DFT results

According to RPBE on r²SCAN geometries, dissolved Ge in TaN (P-6m2) (rich limits set by the pure elements or spontaneous vacancies, ignoring other compounds) (remark: not checked against measurements) has an equilibrium interstitial diffusion activation energy Q in the Ta-rich limit, measured from its lowest-energy site of 8.81 eV and an equilibrium interstitial diffusion activation energy Q in the N-rich limit, measured from its lowest-energy site of 10.70 eV.